- Ga6InTl3Mg6 (C2): DFT-PBEsol density of states within about 0.4 eV of the Fermi level 0.383 states/eV per atom, energy of mixing from Mg3In2Ga3 and Mg3Tl2Ga3 in the Immm structure 2.272 meV/atom
- Ru2RhPt (P4mm): SG4 density of states within about 0.4 eV of the Fermi level 1.087 states/eV per atom
- BaNbNiAs2 (I-4m2), neutral Ni interstitial, 25-atom cell: DFT (r2SCAN) density of states within about 0.4 eV of the Fermi level 0.461 states/eV per atom
- Ni6VSi (P4/mmm): hybrid DFT (HSE06) (remark: doubtful: the average over energy may be far from the value at the Fermi level itself, and can even change the other way) density of states within about 0.4 eV of the Fermi level 0.501 states/eV per atom
- Ba3MgLa3Se8 (R-3m), neutral La vacancy, 30-atom cell: DFT (r2SCAN) density of states within about 0.4 eV of the Fermi level 0.105 states/eV per atom
- Bi3Pt2Te (P-3), substitutional Br impurity at the Te site (BrTe), 1 in 6: DFT (r2SCAN) density of states within about 0.4 eV of the Fermi level 0.430 states/eV per atom
- Ir5Ta3 (Cmmm), substitutional Ni impurity at the Ir site (NiIr) (site 1 of 3), 1 in 20: hybrid DFT (HSE06) density of states within about 0.4 eV of the Fermi level 0.479 states/eV per atom
- MoTiW2Se8 (Pmm2), substitutional Te impurity at the Se site (TeSe) (next to 1 Ti and 2 W), 1 in 16: optB88-vdW (remark: doubtful: the average over energy may be far from the value at the Fermi level itself, and can even change the other way) density of states within about 0.4 eV of the Fermi level 0.332 states/eV per atom